We ran PBEsol + Kubo-Greenwood on a random distribution of S on the Al sublattice of ruthenium aluminide (Pm-3m) (c = 2.8/100 per lattice site, or 6% relative to Al sites only, static ions, directional average) (remark: not checked against measurements) and found that its residual resistivity is 9.2 μΩ cm and its residual resistivity per defect concentration is 3.3 μΩ cm per % of sites.